Simulation summary

[r2SCAN+rVV10 on r2SCAN geometries] fluorinated m-HfO2(-111) slab with F coverage of 18.3 nm⁻², one impact of a neutral 25 eV Ar atom, incident at 30° from the normal, on a line that passes 1.72 Å from F 1.0 Å above the top and 1.09 Å from Hf 0.5 Å below the top, slab at 0 K, at the moment of the greatest force on the projectile (remark: not checked against measurements; one trajectory, not a mean): potential energy relative to the slab at rest and the projectile at infinity = 9.56 eV